First-principles data

When As1 Bi1 Cd1 Sn1(10-14) surface (R3m) is calculated with RPBE, the specific surface energy is 0.12 J m⁻².